Calculated properties

With r2SCAN meta-GGA, we obtain for the (10-10) surface of NaN3 (R-3m) (6.3 Å film) a surface energy of 0.40 J/m2.
Calculations on the (110) face of tetragonal intermetallic V3Mo2Rh (P4/mmm) (4.3 Å thick) with r2SCAN+SOC yield a work function of 4.53 eV.
Calculations on Pb2Sn2S3Te (P-1) with DFT (PBEsol) (remark: doubtful: it relaxed to a cell whose proportions differ from the given one's by over 8%) yield a bulk modulus of 55 GPa.
With HSE06 hybrid DFT, we obtain for a neutral Sr-on-Ca antisite (SrCa) in orthorhombic intermetallic SrCa2Ir (Cmcm) (24-atom supercell, referenced to the pure elements) (remark: doubtful: it includes the strain energy of another functional's geometry) a formation energy of 0.29 eV.
With MACE-MPA-0 (machine-learned potential), we obtain for the (001) face of monoclinic strontium rhenium oxide SrReO3 (C2/m) (12.5 Å thick) a surface energy of 1.04 J/m2.
With r2SCAN meta-GGA, we obtain for the (110) face of tetragonal intermetallic Nb8Mo (I4/mmm) (13.8 Å thick) a theoretical band gap of 0.00 eV.
Calculations on Hf6Ti6AlIn3 (Fmm2) with r2SCAN meta-GGA yield a density of states within about 0.4 eV of the Fermi level of 0.875 states/eV per atom and an energy of mixing from Hf3Ti3Al2 and Hf3Ti3In2 in the Pmm2 structure of 2.662 meV/atom.
Calculations on a neutral B-on-As antisite (BAs) (next to 2 Ga and 2 In) in tetragonal InGa4BAs6 (P-4m2) (24-atom supercell, referenced to the pure elements) with PET-OMat-S (machine-learned potential) yield a formation energy of 2.37 eV.